DFT results

Ag3Sn [Pmmn], (100) surface, 9.6 Å film; DFT (PBE) (remark: doubtful: it includes the strain energy of another functional's geometry); surface energy: 0.48 J/m²